First-principles data

Q: What does DFT (r2SCAN) give for Ti substituting for Ta in TaNb4 (I4/m) (1 in 5)?
A: The density of states within about 0.4 eV of the Fermi energy is 1.369 states/eV per atom.

Task: estimate the DFT (PBEsol) result for the point defect Bi_Si in PbPt5Si (P4/mmm) (1 out of 4).
Answer: density of states within about 0.4 eV of the Fermi energy 0.262 states/eV per atom